Simulation summary

rutile vanadium(IV) oxide in P4_2/mnm by LDA => density of states within about 0.4 eV of the Fermi level 0.569 states/eV per atom, spin polarisation near the Fermi level 61.41 %, largest spin moment on one atom 0.769 μB
Pd2SiGe in Pmc21, 1 + 1 superlattice by WC => density of states within about 0.4 eV of the Fermi level 0.279 states/eV per atom
AgAuCu2Sn2 in I4mm, superlattice period 1 + 1 by LDA => density of states within about 0.4 eV of the Fermi level 0.336 states/eV per atom
Ga2AlInN2As2 in P3m1, superlattice period 3 + 3 by rSCAN (remark: doubtful: differences from other cells or methods may come from unequal k-meshes, smearings or other settings) => density of states within about 0.4 eV of the Fermi level 0.216 states/eV per atom
VSnSe4 in P-3m1 by r²SCAN+rVV10 => density of states within about 0.4 eV of the Fermi level 0.462 states/eV per atom, spin polarisation near the Fermi level 70.85 %, largest spin moment on one atom 1.525 μB
Pt2SSeTe2 in P3m1 by PBE+D3(BJ) => density of states within about 0.4 eV of the Fermi level 0.321 states/eV per atom
Ni4PtGeSi2 in Pmm2, superlattice period 1 + 1 by r²SCAN (remark: doubtful: the average over energy may be far from the value at the Fermi level itself, and can even change the other way) => density of states within about 0.4 eV of the Fermi level 0.560 states/eV per atom
InSn in P3m1, 2 + 2 superlattice by PBEsol => density of states within about 0.4 eV of the Fermi level 0.495 states/eV per atom
Hf3O in P6_322 by PBEsol => density of states within about 0.4 eV of the Fermi level 0.552 states/eV per atom
TaNb3C4 in Pmm2 by revPBE => density of states within about 0.4 eV of the Fermi level 0.451 states/eV per atom
Ta2MoWN4 in P-6m2, 1 + 1 superlattice by PBEsol => density of states within about 0.4 eV of the Fermi level 0.407 states/eV per atom
NbMoSe2S2 in P-6m2, superlattice period 4 + 4 by PBEsol => density of states within about 0.4 eV of the Fermi level 0.394 states/eV per atom
HfTiZr2N4 in Cm, superlattice period 1 + 1 by optB86b-vdW => density of states within about 0.4 eV of the Fermi level 0.382 states/eV per atom
fcc technetium by PBEsol => density of states within about 0.4 eV of the Fermi level 1.106 states/eV per atom
TaCuS2 in P6_3mc by PBEsol => density of states within about 0.4 eV of the Fermi level 0.062 states/eV per atom
Ir4Pd3Au3 in Pmmm, superlattice period 1 + 1 by PBE => density of states within about 0.4 eV of the Fermi level 1.281 states/eV per atom
TiMoC in P3m1 by r²SCAN => density of states within about 0.4 eV of the Fermi level 0.511 states/eV per atom
AgAuTl2O4 in P-6m2 by PBEsol (remark: doubtful) => density of states within about 0.4 eV of the Fermi level 0.172 states/eV per atom
CoRuO3 in R3c by WC (remark: not the ground state) => density of states within about 0.4 eV of the Fermi level 0.827 states/eV per atom, largest spin moment on one atom 0.002 μB
Sn2Si2CGe3 in Pmm2 by LDA => density of states within about 0.4 eV of the Fermi level 0.137 states/eV per atom
BaSrPt2As2 in P-3m1 by SCAN => density of states within about 0.4 eV of the Fermi level 0.539 states/eV per atom
BaNi2AsP in Cmmm, superlattice period 1 + 1 by PBE => density of states within about 0.4 eV of the Fermi level 0.690 states/eV per atom
gamma-MoNi3 by r²SCAN => density of states within about 0.4 eV of the Fermi level 0.748 states/eV per atom
Bi4O4TeS in P4/mmm, superlattice period 1 + 1 by PBE => density of states within about 0.4 eV of the Fermi level 0.049 states/eV per atom
MoWSi2C4 in P3m1, superlattice period 1 + 1 by r²SCAN => density of states within about 0.4 eV of the Fermi level 0.391 states/eV per atom
HfZrCN in C2/m, superlattice period 1 + 1 by r²SCAN+rVV10 => density of states within about 0.4 eV of the Fermi level 0.221 states/eV per atom
VNbAsP in Imm2 by PW91 => density of states within about 0.4 eV of the Fermi level 0.374 states/eV per atom
Co2Pd2BiSbAs2 in Pmm2, superlattice period 2 + 2 by PBEsol => density of states within about 0.4 eV of the Fermi level 0.666 states/eV per atom
ZnCdTi2C2Se2 in Pmm2, superlattice period 2 + 2 by LDA => density of states within about 0.4 eV of the Fermi level 0.173 states/eV per atom
TiPdPtNiSi4 in Pm, superlattice period 2 + 2 by WC (remark: doubtful: the average over energy may be far from the value at the Fermi level itself, and can even change the other way) => density of states within about 0.4 eV of the Fermi level 0.561 states/eV per atom
ZrCrCN in P3m1 by r²SCAN => density of states within about 0.4 eV of the Fermi level 0.520 states/eV per atom, spin polarisation near the Fermi level 49.40 %, largest spin moment on one atom 1.980 μB
C15 HfFe2 in Fd-3m by LDA (VWN) => density of states within about 0.4 eV of the Fermi level 0.957 states/eV per atom, spin polarisation near the Fermi level -9.67 %, largest spin moment on one atom 1.741 μB